Computed values

compound; symmetry; theory; result
BiYLi2Te4; #10; r2SCAN+rVV10; "per-atom electron population of the occupied Te(5p) states 4.7; barycentre of the filled part of the Te 5p band referenced to the valence band edge E_v -1.89 eV"
Hf6PdGa2; P-62m; r2SCAN; ΔE_f -0.44 eV atom⁻¹
Rh2Yb3H12; #164; r2SCAN; "per-atom electron population of the occupied Yb(5d) states 1.5; barycentre of the filled part of the Yb 5d band referenced to the valence band edge E_v -5.26 eV; per-atom electron population of the occupied Yb(4f) states 13.8; barycentre of the filled part of the Yb 4f band referenced to the valence band edge E_v -0.10 eV; per-atom electron population of the occupied Rh(4d) states 8.2; barycentre of the filled part of the Rh 4d band referenced to the valence band edge E_v -4.60 eV"
ZnGeAs2 (zinc germanium arsenide); #115; r2SCAN; "ε″ (interband, 3 eV) 7.2; ε″ (interband, 5 eV) 12"
HfAg3LiTe4; #215; r2SCAN+rVV10; "shortest Hf–Te bond length 2.76 Å; shortest Ag–Te bond length 2.78 Å; shortest Li–Te bond length 2.82 Å"
Sc3YS4; #65; r2SCAN; "shear modulus 56.3 GPa; elastic modulus (E) 143 GPa; negative ratio of transverse to axial strain 0.27; crystallographic density D_x 3.94 g cm⁻³; bulk modulus (K) 104 GPa; elastic anisotropy (universal index) 1.7"
SnRb2TeS2; #12; r2SCAN+rVV10 shifted to the HSE06 gap; "computed absorption onset relative to the band gap 0.36 eV; energy at which direct absorption first reaches 10 per micrometre 3.22 eV; direct optical absorption coefficient α at λ = 589 nm 0.00 per μm; ideal solar conversion efficiency of a 0.5 micron thick PV cell without phonon-assisted absorption 5.8 %"
PdPbH2F8; #12; r2SCAN+rVV10; "electric field gradient (EFG) V_zz at lead nuclei -33.1 ×10²¹ V/m²; Pb quadrupolar asymmetry parameter η_Q 0.56; electric field gradient (EFG) V_zz at hydrogen nuclei 1.97 ×10²¹ V/m²; H quadrupolar asymmetry parameter η_Q 0.03; modulus of the hydrogen nuclear quadrupole coupling e²Qq/h 0.136 MHz; position of the highest-frequency peak in the hydrogen NQR spectrum 0.103 MHz"
Na5HF4; #166; HSE06; computed energy band gap 4.84 eV
Bi2Pd2Sr; #129; r2SCAN+rVV10; "electric field gradient (EFG) V_zz at strontium nuclei 0.53 ×10²¹ V/m²; Sr quadrupolar asymmetry parameter η_Q 0.00; modulus of the strontium nuclear quadrupole coupling e²Qq/h 3.91 MHz; position of the highest-frequency peak in the strontium NQR spectrum 0.651 MHz"
SrCaInSn; F-43m; r2SCAN; "shortest Ca–In bond length 3.42 Å; shortest Sr–In bond length 3.42 Å; shortest Sr–Sn bond length 3.42 Å"
PdNiSc2Sb2; #6; r2SCAN shifted to the HSE06 gap + spin-orbit coupling; "refractive index at 589 nm at 28° to the c axis 4.60; n (λ = 589 nm, E at 18° to a) 4.64; n_b(589 nm) 4.65"
AuIn8Sn2; C2/m; r2SCAN; "⟨V_Bader⟩(Au) 26.7 Å^3; ⟨V_Bader⟩(In) 25.7 Å^3; ⟨V_Bader⟩(Sn) 29.5 Å^3"
Ga2YSi; #123; r2SCAN; "⟨V_Bader⟩(Y) 14.7 Å^3; ⟨V_Bader⟩(Ga) 19.2 Å^3; ⟨V_Bader⟩(Si) 22.1 Å^3"
Ba2SnBi3; Pnma; r2SCAN+rVV10; "average partial charge on barium by Bader partitioning 1.25 e; average partial charge on tin by Bader partitioning -0.14 e; average partial charge on bismuth by Bader partitioning -0.79 e"
C18H20N8O2Pt; #2; r2SCAN+rVV10; electron band mass 5.70 mₑ